Calculated properties

HSE06 predicts that a Zn dopant on a Fe site (next to 2 Fe and 10 Mn) in orthorhombic Fe3 Mn13 (space group Amm2, no. 38) (site fraction 1/6) (remark: doubtful: it relaxed to a cell whose proportions differ from the given one's by over 8%) has a density of states within about 0.4 eV of the Fermi energy of 0.445 states/eV per atom, a near-E_F spin polarization of -43.31 %, a total magnetization of the cell of 123.5 μB and a largest single-site spin moment (m_max) of 4.353 μB.
HSE06 gives a neutral Co-on-Al antisite (next to 6 Al, 4 Co, 2 Ni and 2 Rh) in RhCo2Ni3Al6 (space group Amm2) (24-atom cell) (remark: doubtful: the cells may be in different spin or electronic states, so their differences needn't come from the stated change) a density of states within about 0.4 eV of the Fermi energy of 0.236 states/eV per atom.
BEEF-vdW predicts that a Pb dopant on an In site (site 3 of 5) in monoclinic In5 N3 P2 (space group Cm, no. 8) (site fraction 1/15) has a density of states within about 0.4 eV of the Fermi energy of 0.114 states/eV per atom.
r²SCAN predicts that a Lu dopant on a Sc site in hexagonal B4 Ca1 Sc1 (space group P6/mmm, no. 191) (site fraction 1/4) has a density of states within about 0.4 eV of the Fermi energy of 0.218 states/eV per atom.
BEEF-vdW predicts that a neutral Pd vacancy in SrPd3CuB (space group P6/mmm) (36-atom cell) has a density of states within about 0.4 eV of the Fermi energy of 0.320 states/eV per atom.
r²SCAN gives tetragonal Ru1 Si3 Th1 (space group I4mm, no. 107) a density of states within about 0.4 eV of the Fermi energy of 0.345 states/eV per atom.
r²SCAN predicts that a neutral Pd-on-U antisite in UPd2Al3 (space group P6/mmm) (36-atom cell) (remark: not the ground state) has a density of states within about 0.4 eV of the Fermi energy of 0.606 states/eV per atom, a near-E_F spin polarization of 32.93 %, a total magnetization of the cell of 13.19 μB and a largest single-site spin moment (m_max) of 2.507 μB.
r2SCAN+D3(BJ) predicts that a Sb dopant on a Pt site in 1T-PtSe2 (space group P-3m1, no. 164) (site fraction 1/9) has a density of states within about 0.4 eV of the Fermi energy of 0.256 states/eV per atom.